Q: What does r2SCAN+rVV10 give for cubic molybdenum dinitride (Fd3̄m)?
A: The ρ is 2.70 g/cc, the decomposition energy ΔEd (compound minus competing phases) is 428 meV/atom and the cohesive energy of the solid is 5.25 eV per atom.